First-principles data

DFT-r2SCAN run on Zr2TiC2 (space group C2/m), interstitial He finished: binding energy E_b of one inserted He atom = -2.07 eV, relaxation volume of one He interstitial = 4.4 Å3, change in the cell's net magnetic moment due to a single helium interstitial = 0.07 μ_B
DFT-r2SCAN run on V4C (space group I4_1/amd), He_i finished: binding energy E_b of one inserted He atom = -3.37 eV, relaxation volume of one He interstitial = 3.7 Å3, change in the cell's net magnetic moment due to a single helium interstitial = 0.00 μ_B
DFT-r2SCAN run on Pd9GaSn2 (space group I4mm), interstitial He (remark: with the framework broken) finished: binding energy E_b of one inserted He atom = -3.18 eV
DFT-r2SCAN run on Sc3FeC4 (space group Immm), He_i (remark: in a cell of 32 atoms) finished: binding energy E_b of one inserted He atom = -2.01 eV, relaxation volume of one He interstitial = 3.4 Å3
DFT-r2SCAN run on Ni9GaB8 (space group Cmcm), He_i finished: binding energy E_b of one inserted He atom = -3.53 eV, relaxation volume of one He interstitial = 7.9 Å3, change in the cell's net magnetic moment due to a single helium interstitial = 0.00 μ_B
DFT-r2SCAN run on Sc2NiAl8 (space group P4/mmm), He_i finished: binding energy E_b of one inserted He atom = -1.68 eV, relaxation volume of one He interstitial = 5.0 Å3, change in the cell's net magnetic moment due to a single helium interstitial = 0.00 μ_B
DFT-r2SCAN run on La2C2Se (space group C2/c), He_i finished: binding energy E_b of one inserted He atom = -1.04 eV, relaxation volume of one He interstitial = 6.5 Å3, change in the cell's net magnetic moment due to a single helium interstitial = 0.00 μ_B
DFT-r2SCAN run on Zr3Al3C5 (space group P6_3/mmc), He_i finished: binding energy E_b of one inserted He atom = -2.06 eV, relaxation volume of one He interstitial = 3.3 Å3, change in the cell's net magnetic moment due to a single helium interstitial = 0.00 μ_B
DFT-r2SCAN run on RuO3 (space group P6_322), He_i finished: binding energy E_b of one inserted He atom = -1.19 eV, relaxation volume of one He interstitial = 5.2 Å3, change in the cell's net magnetic moment due to a single helium interstitial = 0.00 μ_B
DFT-r2SCAN run on Mg4Te3S (space group Pmm2), interstitial He finished: binding energy E_b of one inserted He atom = -0.38 eV, relaxation volume of one He interstitial = 4.2 Å3, change in the cell's net magnetic moment due to a single helium interstitial = 0.00 μ_B
DFT-r2SCAN run on MgZr2N3 (space group Pnma), He_i finished: binding energy E_b of one inserted He atom = -3.41 eV, relaxation volume of one He interstitial = 5.4 Å3, change in the cell's net magnetic moment due to a single helium interstitial = 0.00 μ_B
DFT-r2SCAN run on La3Ni4P4O2 (space group I4/mmm), He_i finished: binding energy E_b of one inserted He atom = -1.41 eV, relaxation volume of one He interstitial = 5.9 Å3, change in the cell's net magnetic moment due to a single helium interstitial = 0.00 μ_B
DFT-r2SCAN run on Ta5AuS (space group F-43m), He_i finished: binding energy E_b of one inserted He atom = -1.03 eV, relaxation volume of one He interstitial = 3.4 Å3, change in the cell's net magnetic moment due to a single helium interstitial = 0.00 μ_B
DFT-r2SCAN run on Ti6N (space group P-31m), He_i finished: binding energy E_b of one inserted He atom = -2.78 eV, relaxation volume of one He interstitial = 5.0 Å3, change in the cell's net magnetic moment due to a single helium interstitial = 0.00 μ_B
DFT-r2SCAN run on Zr4SiC3 (space group P63/mmc), interstitial He (remark: with the framework broken) finished: binding energy E_b of one inserted He atom = -1.88 eV
DFT-r2SCAN run on V4SiC2 (space group Cmcm), He_i finished: binding energy E_b of one inserted He atom = -4.19 eV, relaxation volume of one He interstitial = 7.1 Å3, change in the cell's net magnetic moment due to a single helium interstitial = 0.00 μ_B
DFT-r2SCAN run on Zr6N5 (space group C2/m), He_i (remark: in a cell of 22 atoms) finished: binding energy E_b of one inserted He atom = -3.02 eV, relaxation volume of one He interstitial = 4.2 Å3
DFT-r2SCAN run on MgAl6O10 (space group Cm), He_i finished: binding energy E_b of one inserted He atom = -1.24 eV, relaxation volume of one He interstitial = 3.7 Å3, change in the cell's net magnetic moment due to a single helium interstitial = 0.00 μ_B
DFT-r2SCAN run on Sc3CS2 (space group Immm), He_i finished: binding energy E_b of one inserted He atom = -2.55 eV, relaxation volume of one He interstitial = 8.6 Å3, change in the cell's net magnetic moment due to a single helium interstitial = 0.00 μ_B
DFT-r2SCAN run on Hf2BBi (space group P6_3/mmc), He_i finished: binding energy E_b of one inserted He atom = -2.64 eV, relaxation volume of one He interstitial = 10.1 Å3, change in the cell's net magnetic moment due to a single helium interstitial = 0.00 μ_B
DFT-r2SCAN run on Gd3AlO6 (space group Cmc2_1), He_i finished: binding energy E_b of one inserted He atom = -0.95 eV, relaxation volume of one He interstitial = 3.0 Å3, change in the cell's net magnetic moment due to a single helium interstitial = 0.00 μ_B
DFT-r2SCAN run on ScMgAl2 (space group P4/mmm), interstitial He finished: binding energy E_b of one inserted He atom = -2.61 eV, relaxation volume of one He interstitial = 10.2 Å3, change in the cell's net magnetic moment due to a single helium interstitial = 0.00 μ_B
DFT-r2SCAN run on CaNi3ZnAl (space group P-62m), He_i finished: binding energy E_b of one inserted He atom = -1.07 eV, relaxation volume of one He interstitial = 3.1 Å3, change in the cell's net magnetic moment due to a single helium interstitial = 0.00 μ_B
DFT-r2SCAN run on NbSiO4 (space group I4_1/amd), He_i finished: binding energy E_b of one inserted He atom = -1.60 eV, relaxation volume of one He interstitial = 2.6 Å3, change in the cell's net magnetic moment due to a single helium interstitial = 0.00 μ_B
DFT-r2SCAN run on HfMoC2 (space group R3m), He_i finished: binding energy E_b of one inserted He atom = -3.78 eV, relaxation volume of one He interstitial = 3.9 Å3, change in the cell's net magnetic moment due to a single helium interstitial = 0.00 μ_B
DFT-r2SCAN run on La2C2Te (space group C2/c), interstitial He finished: binding energy E_b of one inserted He atom = -0.98 eV, relaxation volume of one He interstitial = 6.4 Å3, change in the cell's net magnetic moment due to a single helium interstitial = 0.00 μ_B
DFT-r2SCAN run on KRh2Ge2 (space group I4/mmm), He_i finished: binding energy E_b of one inserted He atom = -0.86 eV, relaxation volume of one He interstitial = 22.5 Å3, change in the cell's net magnetic moment due to a single helium interstitial = 0.00 μ_B
DFT-r2SCAN run on TaV5C4 (space group C2/m), interstitial He finished: binding energy E_b of one inserted He atom = -2.95 eV, relaxation volume of one He interstitial = 4.3 Å3, change in the cell's net magnetic moment due to a single helium interstitial = 0.00 μ_B
DFT-r2SCAN run on Hf2SnC MAX phase (space group P6_3/mmc), He_i finished: binding energy E_b of one inserted He atom = -3.16 eV, relaxation volume of one He interstitial = 6.4 Å3, change in the cell's net magnetic moment due to a single helium interstitial = 0.00 μ_B
DFT-r2SCAN run on BaNb7O9 (space group P4/mmm), He_i finished: binding energy E_b of one inserted He atom = -1.15 eV, relaxation volume of one He interstitial = 1.9 Å3, change in the cell's net magnetic moment due to a single helium interstitial = 0.00 μ_B
DFT-r2SCAN run on ZrNi2Si2 (space group I4/mmm), He_i finished: binding energy E_b of one inserted He atom = -3.62 eV, relaxation volume of one He interstitial = 8.0 Å3, change in the cell's net magnetic moment due to a single helium interstitial = 0.00 μ_B
DFT-r2SCAN run on Ru2O5 (space group C2/c), He_i (remark: in a cell of 14 atoms) finished: binding energy E_b of one inserted He atom = -1.30 eV, relaxation volume of one He interstitial = 6.2 Å3